Simulation summary

[r²SCAN] Zr2Ru5AlB2 in No. 127: plasma frequency = 3.47 eV, rms Fermi velocity = 3.34 ×10⁵ m/s, resistivity times mean free path = 15.8 ×10⁻¹⁶ Ω m², lowest plasma frequency = 2.60 eV, highest plasma frequency = 4.76 eV, resistivity times mean free path along best axis = 9.59 ×10⁻¹⁶ Ω m²
[r²SCAN] Zr2CoAs in No. 11: plasma frequency = 2.27 eV, rms Fermi velocity = 2.44 ×10⁵ m/s, resistivity times mean free path = 24.9 ×10⁻¹⁶ Ω m², lowest plasma frequency = 2.06 eV, highest plasma frequency = 2.47 eV, resistivity times mean free path along best axis = 21.5 ×10⁻¹⁶ Ω m²
[r²SCAN] Sc7PS5 in No. 63: plasma frequency = 2.27 eV, rms Fermi velocity = 2.77 ×10⁵ m/s, resistivity times mean free path = 28.2 ×10⁻¹⁶ Ω m², lowest plasma frequency = 1.90 eV, highest plasma frequency = 2.43 eV, resistivity times mean free path along best axis = 24.9 ×10⁻¹⁶ Ω m²
[r²SCAN] LiSc2MgHg4 in R-3m: plasma frequency = 5.03 eV, rms Fermi velocity = 7.35 ×10⁵ m/s, resistivity times mean free path = 14.9 ×10⁻¹⁶ Ω m², lowest plasma frequency = 4.95 eV, highest plasma frequency = 5.07 eV, resistivity times mean free path along best axis = 14.6 ×10⁻¹⁶ Ω m²
[r²SCAN] Sc4Ir5Zn in No. 123: plasma frequency = 4.80 eV, rms Fermi velocity = 7.78 ×10⁵ m/s, resistivity times mean free path = 17.7 ×10⁻¹⁶ Ω m², lowest plasma frequency = 4.75 eV, highest plasma frequency = 4.89 eV, resistivity times mean free path along best axis = 16.5 ×10⁻¹⁶ Ω m²
[r²SCAN] ordered Ba0.5Sr0.5Mg0.5Zn0.5 in No. 216: plasma frequency = 3.61 eV, rms Fermi velocity = 4.86 ×10⁵ m/s, resistivity times mean free path = 19.4 ×10⁻¹⁶ Ω m²
[r²SCAN] CaPd5Bi2 in No. 71: plasma frequency = 3.75 eV, rms Fermi velocity = 4.83 ×10⁵ m/s, resistivity times mean free path = 18.6 ×10⁻¹⁶ Ω m², lowest plasma frequency = 3.05 eV, highest plasma frequency = 4.24 eV, resistivity times mean free path along best axis = 15.4 ×10⁻¹⁶ Ω m²
[r²SCAN+U] TlNp2F8 in No. 12: plasma frequency = 0.28 eV, rms Fermi velocity = 0.24 ×10⁵ m/s, resistivity times mean free path = 161 ×10⁻¹⁶ Ω m², lowest plasma frequency = 0.19 eV, highest plasma frequency = 0.32 eV, resistivity times mean free path along best axis = 124 ×10⁻¹⁶ Ω m²
[r²SCAN] HoNi4Au in No. 216: plasma frequency = 3.15 eV, rms Fermi velocity = 2.39 ×10⁵ m/s, resistivity times mean free path = 15.0 ×10⁻¹⁶ Ω m², spin polarisation of current = -6 %
[r²SCAN] YPd2Ga2 in No. 139: plasma frequency = 5.12 eV, rms Fermi velocity = 5.25 ×10⁵ m/s, resistivity times mean free path = 10.7 ×10⁻¹⁶ Ω m², lowest plasma frequency = 5.00 eV, highest plasma frequency = 5.36 eV, resistivity times mean free path along best axis = 10.0 ×10⁻¹⁶ Ω m²
[r²SCAN] LaNiPdSbAs in No. 129: plasma frequency = 3.62 eV, rms Fermi velocity = 5.45 ×10⁵ m/s, resistivity times mean free path = 21.5 ×10⁻¹⁶ Ω m², lowest plasma frequency = 2.61 eV, highest plasma frequency = 4.03 eV, resistivity times mean free path along best axis = 17.1 ×10⁻¹⁶ Ω m²
[r²SCAN] NdRu2Si2 in No. 139: plasma frequency = 4.74 eV, rms Fermi velocity = 6.04 ×10⁵ m/s, resistivity times mean free path = 14.1 ×10⁻¹⁶ Ω m², lowest plasma frequency = 4.01 eV, highest plasma frequency = 5.94 eV, resistivity times mean free path along best axis = 9.65 ×10⁻¹⁶ Ω m²
[r²SCAN] MgPd2Zn2 in C2/m: plasma frequency = 6.40 eV, rms Fermi velocity = 10.1 ×10⁵ m/s, resistivity times mean free path = 12.5 ×10⁻¹⁶ Ω m², lowest plasma frequency = 5.09 eV, highest plasma frequency = 7.04 eV, resistivity times mean free path along best axis = 10.7 ×10⁻¹⁶ Ω m²
[r²SCAN+rVV10] AgTe2Se3 in No. 71: plasma frequency = 5.25 eV, rms Fermi velocity = 7.95 ×10⁵ m/s, resistivity times mean free path = 15.5 ×10⁻¹⁶ Ω m², lowest plasma frequency = 4.38 eV, highest plasma frequency = 6.23 eV, resistivity times mean free path along best axis = 12.5 ×10⁻¹⁶ Ω m²
[r²SCAN+U] CoRh2TeO8 in No. 65: plasma frequency = 0.49 eV, rms Fermi velocity = 1.73 ×10⁵ m/s, resistivity times mean free path = 388 ×10⁻¹⁶ Ω m², lowest plasma frequency = 0.21 eV, highest plasma frequency = 0.76 eV, resistivity times mean free path along best axis = 183 ×10⁻¹⁶ Ω m²
[r²SCAN] Zr3NiPdAuZn3 in No. 174: plasma frequency = 3.11 eV, rms Fermi velocity = 3.09 ×10⁵ m/s, resistivity times mean free path = 16.9 ×10⁻¹⁶ Ω m², lowest plasma frequency = 2.12 eV, highest plasma frequency = 4.47 eV, resistivity times mean free path along best axis = 8.61 ×10⁻¹⁶ Ω m²